Calculated properties

wurtzite gallium nitride in P6₃mc, Fe_Ga-Li_Ga associate, charge -2, spin 5/2, about Cs symmetry, nucleus: Ga with 4 N at 1.88 to 1.98 Å, 3.15 Å from the atom with the most spin, mean of 2 alike by DD-PBE0 on HSE06 geometries → C_Q(⁶⁹Ga) -23.8 MHz, ∫(ρ↑ − ρ↓) dV over the atom's Voronoi cell 0.007 electrons